compound	symmetry	system	functional	remark	mean size of an atom's magnetic moment [μB]	largest size of an atom's magnetic moment [μB]
MoSi2	I4/mmm, no. 139	randomly distributed substitutional Mo on Si sites, 5.8 per 100 lattice sites, or 9% of the Si sites, begun with parallel moments	r2SCAN on PBEsol geometries	this functional tends to overestimate metals' moments; relaxed without spin	0.00	0.09
Ni60Al15C25 in amorphous form	-	melt-quenched, begun with parallel moments	LDA on PBEsol geometries	some light atoms bonded to each other; a learned potential made the glass	0.00	0.00